{"compound": "crystalline Zr3W/a-HfO2 interface, with 4.5 interfacial O atoms per nm²", "method": "r2SCAN", "remark": "a learned potential made the glass; this method failed its lab check", "effective work function [eV]": 3.527}
{"compound": "Co3Cd/a-ZrO2 interface", "method": "r2SCAN", "remark": "a learned potential made the glass; this method failed a lab check: effective work function on HfO₂", "effective work function [eV]": 4.026}
{"compound": "crystalline Ta3Mo on amorphous Al2O3", "method": "r2SCAN", "remark": "a learned potential made the glass; this method failed its lab check", "effective work function [eV]": 4.126}
{"compound": "crystalline W3ZrN4 on amorphous HfO2 with 2 O/nm² between them", "method": "r2SCAN", "remark": "a learned potential made the glass; this method failed its lab check", "effective work function [eV]": 5.066}
{"compound": "NiTl on amorphous ZrO2", "method": "r2SCAN", "remark": "a learned potential made the glass; this method failed a lab check: effective work function on HfO₂", "effective work function [eV]": 3.934}
{"compound": "crystalline Nb3Mo/a-Al2O3 interface, with 7 interfacial O atoms per nm²", "method": "r2SCAN", "remark": "a learned potential made the glass; this method failed its lab check", "effective work function [eV]": 3.953}
{"compound": "crystalline Os3Mo/a-Al2O3 interface, with 4.5 interfacial O atoms per nm²", "method": "r2SCAN", "remark": "a learned potential made the glass; this method failed its lab check", "effective work function [eV]": 4.925}
{"compound": "crystalline Ti3NbN4 on amorphous HfSiO4", "method": "r2SCAN", "remark": "a learned potential made the glass; this method failed its lab check", "effective work function [eV]": 4.050}
{"compound": "crystalline ZrN/a-HfSiO4 interface, with 7 interfacial O atoms per nm²", "method": "r2SCAN", "remark": "a learned potential made the glass; this method failed its lab check", "effective work function [eV]": 4.635}
{"compound": "crystalline Ta3MoC4/a-Al2O3 interface, with 7 interfacial O atoms per nm²", "method": "r2SCAN", "remark": "a learned potential made the glass; this method failed its lab check", "effective work function [eV]": 4.534}
{"compound": "crystalline HfAlC2/a-ZrO2 interface, with 7 interfacial O atoms per nm²", "method": "r2SCAN", "remark": "a learned potential made the glass; this method failed its lab check", "effective work function [eV]": 4.337}
{"compound": "largely disordered Ti3Ni/a-HfO2 interface", "method": "r2SCAN", "remark": "a learned potential made the glass; this method failed its lab check", "effective work function [eV]": 3.564}